formula & symmetry & system & theory & remark & calculated energy band gap [eV] & lab value \\
\hline
triclinic CaGa$_{2}$S$_{3}$Se & P1 & - & HSE06 & - & 3.9 & - \\
orthorhombic InScAl$_{3}$Sb$_{5}$ & Imm2 & - & HSE06 & - & 1.3 & - \\
tetragonal cadmium tin arsenide (CdSnAs$_{2}$) & P$\bar{4}$m2 & - & r²SCAN+D3(BJ) & - & 0.0 & CdSnAs2 (chalcopyrite, I-42d): band gap 0.26 eV (298 K) \\
trigonal ScGa$_{3}$Al$_{4}$N$_{8}$ & P3m1 & - & rSCAN & - & 3.2 & - \\
Ta2In & I4/mmm & on the lattice of V2In & HSE06 & - & 0.0 & - \\
orthorhombic Cu$_{2}$MnZrSe$_{4}$ & Amm2 & keeping the Cu$_{2}$MnZrS$_{4}$ lattice & HSE06 & doubtful & 2.1 & - \\
triclinic indium monoselenide (InSe) & P$\bar{1}$ & - & HSE06+D3(BJ) & - & 1.4 & InSe (phase not stated): band gap 1.32 eV (0 K) \\
cubic MgZrIrAl & F$\bar{4}$3m & - & evGW0@r²SCAN & - & 1.5 & - \\